First-principles data

Calculations on an O atom (bonded to 3 In and 1 Ga; 3.63 Å from the defect) at an O vacancy (charge +2; the missing O was bonded to 3 In and 1 Ga; nearest metals Ga at 2.1 Å, In at 2.3 Å, In at 2.6 Å, In at 2.6 Å and Ga at 3.3 Å) in reduced-density amorphous InGaZnO4 (ρ = 5.53 g cm⁻³) with HSE06 on r2SCAN geometries (remark: such values missed their lab check; a learned potential made the glass; includes a lasting rearrangement of the glass) yield a C_Q (e²qQ/h) of ¹⁷O of 1.68 MHz.
Calculations on an O atom (bonded to 2 In and 1 Ga; 2.84 Å from the defect) at interstitial H (charge -1; as H on metal; nearest metals In at 1.8 Å, In at 2.1 Å, Ga at 2.9 Å, In at 3.0 Å and Ga at 3.4 Å) in amorphous In-Ga-Zn oxide (In:Ga:Zn = 2:3:1) with LAK on r2SCAN geometries (remark: such values missed their lab check; a learned potential made the glass; usually not the lowest form at this charge; the sign means little, as η is near 1) yield a C_Q (e²qQ/h) of ¹⁷O of -3.81 MHz.
With HSE06 on r2SCAN geometries, we obtain for an O atom (bonded to 2 Ga and 1 Zn at 1.84 to 1.96 Å) in amorphous indium gallium zinc oxide with an atomic ratio of In:Ga:Zn = 1:3:2 (defect-free, quenched sample 4) (remark: such values missed their lab check; a learned potential made the glass) a C_Q (e²qQ/h) of ¹⁷O of 5.87 MHz.